Simulation summary

| Crystal | Case | Functional | Remark | Log10 of the uptake rate on Mo(110) over that on SiO2 (250 °C) |
|---|---|---|---|---|
| pristine Mo(110) compared to a-SiO2 with a surface OH density of 4.1 per nm² | initial uptake of MoO2Cl2 after the inhibitor butylphosphonic acid (100 Pa; a full layer wherever it stays), at 10 Pa precursor | transition-state theory on r2SCAN+rVV10 (no better than guessing on published processes) | this method missed its lab check on sticking probabilities; first steps on ideal surfaces, not a film's selectivity; one patch of a glass that a learned potential made; the slab has a lower form; this approach missed its lab check on selectivity | -23.0 |